{"formula": "m-ZrO2", "case": "point defect Ni_Zr, charge +1, spin 1/2, about C1 symmetry, nucleus: Zr with 7 O at 2.04 to 2.26 Å, 4.23 Å from the atom with the most spin", "xc": "DD-PBE0 on HSE06 geometries", "remark": "hardly checked against measurements for such a metal; a lower, rearranged state exists; the isotropic part lacks core polarization", "⁹¹Zr anisotropic hyperfine coupling constant b (A∥ = a + 2b) [MHz]": -0.27}